Simulation summary

Formula; Space group; System; Theory; Result
ScPtGaSi; No. 36; -; DFT (r2SCAN); "electric field gradient (EFG) Vzz at platinum nuclei 12.1 ×10²¹ V/m²; EFG asymmetry (Pt) 0.01"
TmIr₃B₂; No. 191; -; DFT (r2SCAN); "electric field gradient (EFG) Vzz at iridium nuclei 17.2 ×10²¹ V/m²; EFG asymmetry (Ir) 0.51; magnitude of the Ir quadrupole coupling constant 340 MHz; highest ν_NQR(Ir) 177 MHz; electric field gradient (EFG) Vzz at boron nuclei -0.34 ×10²¹ V/m²"
ZnBeGe2N4; I-4; Mn on Zn's site, in equilibrium with the phases into which the crystal would decompose; r2SCAN with HSE06 band edges; "E_form at the VBM (q = +3) -1.23 eV; E_form at the VBM (q = +2) -1.03 eV; E_form at the VBM (q = +1) -0.50 eV; E_form at the VBM (q = 0) 0.72 eV"
W₃MoTe₆Se₂; No. 187; -; r2SCAN+SOC; hole-band spin splitting 510 meV